DFT results

CrPS4, sheet, +1% biaxial strain in its plane by DFT-PBE => E_vac − E_CBM 5.06 eV
NiV₂S₅, sheet, on the lattice of Ta2NiS5 by DFT-PBEsol => E_vac − E_CBM 5.71 eV
WMo3S8, sheet, +4.5% uniaxial strain along a shortest lattice vector by HSE06@PBE => E_vac − E_CBM 4.12 eV
ZrAsBr, sheet, +1.2% uniaxial strain in its plane, at right angles to a shortest lattice vector by DFT (LDA) (remark: doubtful) => E_vac − E_CBM 3.76 eV
WSSe, sheet by DFT (LDA) (remark: doubtful) => E_vac − E_CBM 4.19 eV
InS, sheet, -1.6% uniaxial strain in its plane, at right angles to a shortest lattice vector by PBE+D2 => E_vac − E_CBM 4.61 eV
GeSe, sheet by HSE06@PBE => E_vac − E_CBM 3.12 eV
TiSSe, sheet, on the lattice of ZrSSe by DFT (LDA) => E_vac − E_CBM 5.76 eV